Simulation summary

[rev-vdW-DF2] SiBr2I adsorbate on the Si termination of hexagonal MoSi2(10-11) (remark: this method missed its lab check; the surface itself rearranges; some starts fell apart, so it may be short-lived): formation energy (against HBr(g), SiH4(g), HI(g) and H2(g)) = -3.40 eV
[rev-vdW-DF2] CH2NH2 adsorbed on the Al-terminated Al3Ti(110) surface (remark: this method missed its lab check): formation energy (against CH4(g), NH3(g) and H2(g)) = 0.52 eV
[RPBE//rev-vdW-DF2] Cu(acac) adsorbed on Al-terminated θ-CuAl2(001), acac: acetylacetonate (remark: the same calculation in rev-vdW-DF2 missed its lab check; the surface itself rearranges): formation energy (against Cu(s), CH4(g), H2O(g) and H2(g)) = 5.20 eV
[RPBE//rev-vdW-DF2] atomic H adsorbed on Si-terminated CoSi2(111) precovered with 13.5 Si per nm², periodic surface cell of 1.12 square nanometres (remark: the same calculation in rev-vdW-DF2 missed its lab check on clean surfaces): formation energy (against H2(g)) = -0.32 eV, change in adsorption energy from the clean surface (positive if weaker) = -0.05 eV
[rev-vdW-DF2] CH2CHCH2* on Co/Si-terminated CoSi(100) precovered with 8.5 SiCl/nm², periodic surface cell of 1.17 square nanometres (remark: this method missed its lab check on clean surfaces; the program warned about an electronic state; an adsorbed state may be short-lived; the search may have missed a lower arrangement of the layer): formation energy (against CH4(g) and H2(g)) = 4.09 eV
[optB88-vdW//rev-vdW-DF2] CH3C(C)C(CH3)CO adsorbed on the Ru(10-15) surface (remark: the same calculation in rev-vdW-DF2 missed its lab check): formation energy (against CH4(g), H2O(g) and H2(g)) = 4.17 eV
[rev-vdW-DF2] N(CH3)2 adsorbed on Si-terminated tetragonal WSi2(112) (remark: this method missed its lab check): formation energy (against CH4(g), NH3(g) and H2(g)) = 0.57 eV
[HSE06 (relaxed in HSE06)] N on O's site in amorphous In-Ga-Zn oxide (In:Ga:Zn = 2:1:2), at an O site originally bonded to Ga at 1.80 Å, Zn at 1.96 Å, In at 2.10 Å, Fermi level at the conduction band minimum, against ½N2 and ½O2 (remark: a learned potential made the glass; not checked against measurements, and a related check on crystals missed; one site in one model): formation energy (charge +1) = 5.92 eV, formation energy (charge 0) = 4.71 eV, formation energy (charge -1) = 4.17 eV